Simulation summary

[PBEsol ΔSCF on r2SCAN geometries] zinc-blende ZnSe [F-43m], complex of indium at the zinc position and a vacancy on the selenium sublattice, charge -1, atom: Se with 3 Zn at 2.44 to 2.45 Å and 1 In at 2.79 Å, 2.5 Å from the defect (remark: such values missed their lab check, which had only other elements): Se 3d binding energy shift with respect to the pristine bulk = -0.53 eV